According to r2SCAN, the (10-11) facet of Mn₂SrF₆ (P-31m, #162) (slab thickness = 3.5 Å) has a surface energy of 0.49 J/m2.
According to HSE03, a neutral Ru-on-Na antisite in Na2RuF6 (P-31m) (27-atom cell) has a net spin moment of the cell of 5 μB and a largest spin moment on one atom of 1.036 μB.
According to PBEsol, the (10-10) facet of AlPdTi (P6₃/mmc, #194) (slab thickness = 3.8 Å) has a calculated band gap of 0.00 eV.
According to r2SCAN+rVV10, the (001) facet of VZrGe (I4/mmm, #139) (slab thickness = 21.6 Å) has a density of states within about 0.2 eV of the Fermi level of 0.536 states/eV per atom.